formula; symmetry; case; method; remark; result
ZrRuMnAl; F-43m; -; PET-OMat-S (machine-learned potential); -; cell volume per atom 15.2 A^3/atom
PdTe2Br6; P-1; -; MS-B86bl; -; hole eff. mass (directional harmonic avg.) 1.646 m_0
CrCdKBr6; P312, #149; -; HLE17; -; net magnetic moment μ 0.33 μB/atom
RhBaSO6; P312, #149; shear strain of +1.5% between the [0001] and [11-20] directions; r2SCAN; -; net magnetic moment μ 0.11 μB/atom
Cu2InYTe4; P2/m, #10; -; r2SCAN; -; "onset energy of strong light absorption (abs. coeff. 10/μm) 1.533 eV; R(589 nm) 36.23 %; index of refraction at 589 nm 3.599; Im(ñ) at 589 nm 1.194; index of refraction at 193 nm 1.444; Im(ñ) at 193 nm 2.100"
Ti4C2AsSe; P-6m2, #187; -; MACE-MPA-0 (machine-learned potential); -; softest optical mode frequency at q = 0 (negative if unstable) 117.3 1/cm
Bi5Sn2Ba4; P2/m, #10; -; PBEsol; -; computed VBM–CBM gap 0.00 eV
Fe4Lu3Ge4; Immm, #71; -; PBE; -; maximum site-projected spin moment 1.950 Bohr magnetons
Zn8SSe7; P3m1, #156; -; r2SCAN; -; enthalpy of formation -0.85 eV/atom
AlRuBi2O6; R-3, #148; +1.5% equibiaxial strain in (0001); LDA (VWN); -; computed VBM–CBM gap 0.00 eV
HgMg4Te5; R-3m, #166; -; vdW-DF3-opt1; doubtful: it includes the strain energy of another functional's geometry; enthalpy of formation -0.68 eV/atom
AgY; Cmcm, #63; -; optB88-vdW; without LO-TO splitting; highest phonon wavenumber at q = 0 (without LO–TO splitting) 143 1/cm
BiAuCs2; Cmcm, #63; +3% equibiaxial strain in (001); HSE06; -; computed VBM–CBM gap 1.26 eV
TiHfMgO5; Cmc2_1, #36; +0.8% equibiaxial strain in (001); r2SCAN; doubtful; electron effective mass m* 2.82 m_0
RuLuCa2O6; P4/mmm, #123; -; PBEsol+DMFT; -; computed VBM–CBM gap 0.00 eV
InGe2; I4/mmm, #139; -; LDA; -; cell volume per atom 20.4 A^3/atom